r2SCAN+rVV10 shifted to the HSE06 gap run on SrPb2Br6 (R-3m) finished: refractive index n (λ → ∞) = 2.04, high-frequency dielectric constant = 4.17, n(589 nm) = 2.12, long-wavelength Δn = 0.085, birefringence (λ = 589 nm) = 0.098, ν_d = 18
r2SCAN run on La4Ni2Zn3 (P2/m) finished: hyperbolic window width = 0.00 eV, average imaginary part of the interband relative permittivity (800–2500 nm) = 46
r2SCAN+rVV10 run on BaS4Tm2 (Pnma) finished: average partial charge on barium by Bader partitioning = 1.48 e, average partial charge on thulium by Bader partitioning = 1.99 e, average partial charge on sulfur by Bader partitioning = -1.36 e
r2SCAN+U run on CdCl8Na2U (P2/m) finished: magnitude of the spin contribution to the uranium magnetic moment in the presence of SOC = 1.76 μB, spin contribution to the total magnetic moment with SOC = 1.89 μB per formula unit
r2SCAN+rVV10 run on KAgBr4 (C2/c) finished: number of electrons in occupied 3p states per K atom = 6.0, K 3p-band center vs. VBM (occupied states) = -12.01 eV, number of electrons in occupied 4d states per Ag atom = 9.4, Ag 4d-band center vs. VBM (occupied states) = -4.08 eV, number of electrons in occupied 4p states per Br atom = 5.4, Br 4p-band center vs. VBM (occupied states) = -1.42 eV
r2SCAN run on RhSn4Sr2Zn3 (P-4m2) finished: number of electrons in occupied 4d states per Rh atom = 8.7, band center ε_4d − E_F of occupied Rh states = -1.99 eV, number of electrons in occupied 3d states per Zn atom = 10, band center ε_3d − E_F of occupied Zn states = -7.78 eV, number of electrons in occupied 5s states per Sn atom = 1.6, band center ε_5s − E_F of occupied Sn states = -7.54 eV
r2SCAN run on N2Sc3 (R-3m) finished: number of electrons in occupied 3d states per Sc atom = 1.6, band center ε_3d − E_F of occupied Sc states = -2.77 eV, number of electrons in occupied 2p states per N atom = 4.2, band center ε_2p − E_F of occupied N states = -4.12 eV
r2SCAN+rVV10 run on Se4TaZr (P2/m) finished: ΔE_f = -1.2 eV atom⁻¹